At the DFT-r2SCAN level, PrCoAl₄ (Pmma) shows an unscreened intraband plasma energy of 1.99 eV, a lowest bare plasma energy over all polarisations of 1.81 eV, a lowest bulk plasmon energy of 14.81 eV, an α$_{s}$ (opaque sample) of 43 %, a visible transmittance T$_{vis}$ at a film thickness of 10 nm of 20 % and a width of the hyperbolic region of 0.00 eV.
At the r2SCAN+rVV10 level, PtNbTe$_{5}$ (Cmcm) shows an unscreened intraband plasma energy of 3.03 eV, a lowest bare plasma energy over all polarisations of 0.94 eV, a lowest bulk plasmon energy of 18.08 eV, an α$_{s}$ (opaque sample) of 52 %, a visible transmittance T$_{vis}$ at a film thickness of 10 nm of 32 % and a width of the hyperbolic region of 0.41 eV.
According to DFT-r2SCAN, PtY$_{4}$AsS$_{2}$ (P2/m) has an unscreened intraband plasma energy of 2.63 eV, a lowest bare plasma energy over all polarisations of 2.20 eV, a lowest bulk plasmon energy of 12.95 eV, an α$_{s}$ (opaque sample) of 59 %, a visible transmittance T$_{vis}$ at a film thickness of 10 nm of 51 % and a width of the hyperbolic region of 0.00 eV.
At the DFT-r2SCAN level, Cu$_{2}$Mg$_{2}$Y (I4/mmm) shows an unscreened intraband plasma energy of 6.29 eV, a lowest bare plasma energy over all polarisations of 6.15 eV, a lowest bulk plasmon energy of 11.56 eV, a localised surface plasmon Q factor (−ε$_{1}$/ε$_{2}$) for 633 nm light of 0.83, an α$_{s}$ (opaque sample) of 27 % and a visible transmittance T$_{vis}$ at a film thickness of 10 nm of 37 %.